We ran DD-PBE0 on hydrogen interstitial defect in a-In-Si-O, In/Si = 14/1 (remark: a learned potential made the glass; the activation energy is too high, to judge by measurements on In-Ga-Zn oxides) and found that its standard deviation over samples of the long-range migration barrier from the deepest site, charge +1 is 0.12 eV.
We ran DD-PBE0 on an O vacancy in amorphous In-Ga-Zn oxide (In:Ga:Zn = 2:3:1) (remark: a learned potential made the glass; not checked against measurements) and found that its standard deviation over samples of the long-range migration barrier from the deepest site, charge +2 is 0.25 eV.